DFT results

Within DFT (r2SCAN), F6MgTi [Fm-3m, #225] is found to have a volume per atom of 14 Å³ per atom.